Calculated properties

Compound  Space group  Case  lab value  Theory  Remark  Result
BaGa4  I4/mmm  (100) surface, 11.3 Å film  -  HSE06 hybrid DFT  doubtful: it includes the strain energy of another functional's geometry  surface energy 0.74 J/m²
Nb$_3$ZrC$_2$N$_2$  No. 123  -  -  DFT (PBEsol)  -  bulk modulus 305 GPa
ScPdIn2  Cmcm  (001) surface, 10.9 Å film  -  HSE06 hybrid DFT  doubtful: it includes the strain energy of another functional's geometry  surface energy 1.33 J/m²
Cu$_4$Ag  No. 12  -  -  DFT (PBEsol)  -  density of states within about 0.2 eV of the Fermi level 0.295 states/eV per atom
Tl$_2$KBr$_3$  No. 71  -  -  DFT-LDA  doubtful: it includes the strain energy of another functional's geometry  formation energy -1.25 eV per atom
NiCoFe$_3$Mn(110) slab  No. 99  6.9 Å film  -  r2SCAN meta-GGA  doubtful: it includes the strain energy of another functional's geometry  surface energy 1.80 J/m²
BaMgZn2Al2  P-3m1  neutral Al vacancy, 24-atom cell  -  DFT (PBEsol)  -  density of states within about 0.4 eV of the Fermi level 0.486 states/eV per atom
SnNbZr$_2$S$_6$Te$_2$  No. 8  -  -  r²SCAN+D3(BJ)  -  volume 24.5 Å³ per atom
Au$_3$Sr  No. 166  -  -  HSE06 hybrid DFT  -  density of states within about 0.2 eV of the Fermi level 0.275 states/eV per atom; mean Fermi velocity 9.786 10⁵ m/s
SnNiCuAg  No. 166  -  -  PET-OMat-S (machine-learned potential)  -  shear modulus (Hill average) 28.89 GPa; Young's modulus (Hill average) 79.94 GPa; elastic constant C11 175.6 GPa; elastic constant C12 93.78 GPa; elastic constant C13 74.98 GPa; elastic constant C33 191.4 GPa
NiGe  -  thin film exposing the (10$\bar{1}$0) face, about 10 Å thick, with Ru for the outermost Ni  -  DFT (PBEsol)  -  calculated band gap 0.00 eV
CuSbS$_2$(110) slab  No. 15  4.9 Å film  CuSbS2 (phase not stated): electron affinity = 3.43 eV (measured ionisation energy minus 300 K indirect gap, XPS and optical absorption)  HSE06 hybrid DFT  doubtful: this k-mesh is coarse for a metal  electron affinity 4.17 eV
AlSc$_6$Mg$_5$  No. 65  silver atom occupying a magnesium lattice site (Ag$_{\mathrm{Mg}}$) (next to 6 Mg and 8 Sc), 1 in 15  -  DFT (PBEsol)  -  substitution energy -0.42 eV
Nb$_2$Pb$_3$O$_8$  No. 166  -  -  TM  -  hole mass (harmonic mean over directions) 0.951 m_e
Ba$_4$As$_2$ClI  No. 10  neutral arsenic self-interstitial (As$_{\mathrm{i}}$), 32-atom cell  -  HLE16  -  calculated widest gap near the Fermi level 1.344 eV; calculated gap between filled and empty levels 0.560 eV
NbYN$_2$  No. 62  -  -  AM05  doubtful: it includes the strain energy of another functional's geometry  formation energy -1.71 eV per atom
ZnRh$_2$Ba  No. 166  -  -  r²SCAN+SOC  -  volume 23.5 Å³ per atom
PtSbSe  P213  (001) surface, 9.5 Å film  -  DFT (PBEsol)  -  mean distance to the nearest neighbour 2.566 Å; distance between the film's outermost nuclei 7.978 Å; shortest distance between two atoms 2.510 Å
GaAgPd$_2$(110) slab  No. 123  4.1 Å film  -  DFT (PBEsol)  -  surface energy 1.33 J/m²
Li$_2$O  No. 225  nickel atom occupying a lithium lattice site (Ni$_{\mathrm{Li}}$), 1 in 32  -  HSE06 hybrid DFT  doubtful: it includes the strain energy of another functional's geometry  substitution energy 3.37 eV
Bi$_3$Sb$_3$S$_4$Te$_5$  No. 1  isolated sheet, 1 layer  -  r²SCAN+D3(BJ)  -  mean distance to the nearest neighbour 2.822 Å; height between the outermost atoms 7.277 Å; lattice constant a 4.163 Å; lattice constant b 21.62 Å
CrIn$_2$TeO$_8$  No. 65  -  -  r²SCAN+rVV10  doubtful: it includes the strain energy of another functional's geometry  formation energy -1.71 eV per atom
RhV(100) slab  No. 65  14.4 Å film  -  r²SCAN+SOC  -  calculated band gap 0.00 eV
MgAu4CuAl2  R-3m  -  -  EAM (force field)  -  volume 17.1 Å³ per atom
NiCo$_2$Rh  No. 99  -  -  r2SCAN meta-GGA  -  density of states within about 0.4 eV of the Fermi level 0.948 states/eV per atom; spin polarisation near the Fermi level -59.98 %; largest spin moment on one atom 2.007 μB
Pb$_4$F$_7$I  No. 63  neutral fluorine monovacancy (V$_{\mathrm{F}}$) (11-fold site), 24-atom cell  -  r²SCAN+rVV10  -  net spin moment of the cell 1 μB; largest spin moment on one atom 0.072 μB
Sc$_3$BC$_3$(110) slab  No. 123  4.7 Å film  -  DFT-LDA  -  density of states within about 0.2 eV of the Fermi level 0.135 states/eV per atom
AlNbO4  F-43m  neutral Nb vacancy, 24-atom cell  -  HSE06 hybrid DFT  doubtful: the run may have ended in a false, metastable or unconverged electronic or spin state  calculated widest gap near the Fermi level 1.662 eV; calculated gap between filled and empty levels 0.272 eV; largest spin moment on one atom 0.964 μB
V4SnC2Se  P-6m2  B substituting for C, 1 in 8  -  PET-MAD-S 1.6 (machine-learned potential)  -  substitution energy 0.30 eV
RbMg4Sb3  R-3m  In substituting for Mg (4-fold site), 1 in 16  -  LAK  doubtful: it includes the strain energy of another functional's geometry  substitution energy 0.96 eV
zinc-blende InP  F-43m  Ir substituting for In, 1 in 16  -  DFT-LDA  -  substitution energy 1.72 eV
Al2Se3  P3m1  sheet, 2 layers  bulk Al2Se3 (defect wurtzite, P63mc): band gap = 3.1 eV (300 K)  sX-LDA  doubtful: the gap is so narrow that the bands may be crossed or inverted  calculated smallest direct gap 0.527 eV